Computed values

Calculations on Pt(MeCp)Me3 adsorbed on bare Cu2O(111) (coverage 0.81 × 10¹⁴ cm⁻², molecular state) with r²SCAN+rVV10 (remark: partly dissociated, with a bond stretched by over 18%) yield a shortest bond from adsorbate Pt to surface Cu of 2.62 Å, a shortest bond from adsorbate Pt to surface O of 2.23 Å, a shortest bond from adsorbate C to surface Cu of 2.08 Å, a shortest bond from adsorbate H to surface Cu of 1.76 Å, a largest Δd(Pt-C) on adsorption of 1.895 Å and a largest-magnitude change in C-C bond length on adsorption (signed) of -0.054 Å.